intermetallic Sr2Ag6Sn, (10-10) surface slab, ≈10-Å-thick layer with the outermost Ag substituted by Cu, indices in the ordered crystal's lattice basis
functional: r2SCAN meta-GGA
electron work function: 2.84 eV

CoPS(0 1 0) slab (space group No. 31), 17.5 Å thick
functional: HISS
remark: doubtful
electron work function: 5.38 eV

PtPd2Te3Se3(11-20) slab (space group No. 156), 5.9 Å thick
functional: r2SCAN meta-GGA
electron work function: 5.17 eV

lanthanum rhodium selenide La3RhSe2, (001) surface slab, ≈9-Å-thick layer with the outermost Se substituted by Te, indices in the ordered crystal's lattice basis
functional: DFT (PBEsol)
electron work function: 3.61 eV